Compound  Symmetry  Case  Functional  Calculated energy band gap [eV]  experimental value
AlN  Fm-3m, No. 225  [001] axis strained uniaxially by +1.5%  MN12-L  6.32  unstrained AlN (2H, P63mc): band gap 6.2 eV (direct)